[r2SCAN meta-GGA] Mo2N [I41/amd]: bulk modulus B0 = 319 GPa; vs measured: Mo2N (phase not stated): bulk modulus 301 GPa
[r2SCAN meta-GGA] AlW3 [P4/mmm], (103) slab: work function Φ = 4.45 eV
[r2SCAN meta-GGA] normal spinel TiMg2O4: modulus of elasticity in shear = 89 GPa, elastic modulus (E) = 226 GPa
[r2SCAN meta-GGA] Ta2RbS4 [Pmmn]: bulk modulus B0 = 55 GPa
[r2SCAN meta-GGA] ThFe4P2 [P42/mnm], (100) surface: γ_surf = 1.59 J/m^2
[r2SCAN meta-GGA] V5B12 [C2/m]: volume = 7.7 Å^3/atom
[r2SCAN meta-GGA] Rb2B10O14(OH)4·H2O [P-1]: calculated band gap Eg = 6.58 eV
[r2SCAN meta-GGA] LuWN3 [C2/c], no spin: volume = 14.1 Å^3/atom
[r2SCAN meta-GGA] V21Sc6C26 [Fm-3m]: heat of formation = -0.54 eV atom⁻¹
[HSE06 hybrid DFT] BiAlCl4 [R3]: calculated lowest direct bandgap = 2.61 eV, calculated band-gap energy (incl. SOC) = 1.71 eV
[r2SCAN meta-GGA] W4HgS8 [R-3m]: magnetic moment per atom = 0.00 μB/atom
[HSE06 hybrid DFT] MgB2C2 [Cmce]: calculated band gap Eg = 1.89 eV